First-principles data

CH3C(C)C(CH2)(CH3)O(ads) → CH3C(C)C(CH)(CH3)O(ads) + H(ads) on the Ru(0001) surface by harmonic transition-state theory on r2SCAN+rVV10//rev-vdW-DF2 (remark: the same calculation in rev-vdW-DF2 missed its lab check on barriers) => log10 of the forward rate constant in s⁻¹ (200 °C) 7.6, log10 of the forward rate constant in s⁻¹ (300 °C) 8.6, log10 of the forward rate constant in s⁻¹ (400 °C) 9.3, log10 of the backward rate constant in s⁻¹ (300 °C, per site at unit coverages) 6.5
*HCO → *CH + *O on Mo(110) predosed with oxygen to 10.7 atoms nm⁻², slab cell with a surface area of 1.12 nm² by harmonic transition-state theory on r2SCAN+rVV10//rev-vdW-DF2 (remark: the same calculation in rev-vdW-DF2 missed its lab check on clean surfaces' barriers; the layer has a lower arrangement that the search missed; the barrier may be far too high, as the path may not begin at the reactant's lowest pose) => log10 of the forward rate constant in s⁻¹ (200 °C) -2.0, log10 of the forward rate constant in s⁻¹ (300 °C) 0.6, log10 of the forward rate constant in s⁻¹ (400 °C) 2.4, log10 of the backward rate constant in s⁻¹ (300 °C, per site at unit coverages) -11.9